Computed values

DFT (PBEsol) run on CoNi3Cu2 (P3m1) finished: mean atomic volume = 10.7 A^3/atom
hybrid DFT (HSE06) run on PdGaO2 (R-3m) finished: mean atomic volume = 11.3 A^3/atom